Simulation summary

Formula & Case & Functional & Smallest WBI between Ti and a bonded F atom & Maximum Ti–F Wiberg bond index & WBI of the Ti–O(hydroxide) bond \\
\hline
aqueous [TiF3(OH)2]⁻ & trigonal bipyramidal, singlet & ωB97M-V/SMD//B3LYP-D4 with no outer waters & 0.64 & 0.69 & 0.88 \\